Calculated properties

## CsPbSb (cesium lead antimonide) (P6$_3$mc, hexagonal)
LDA (VWN) results
effective mass of electrons: 0.25 m₀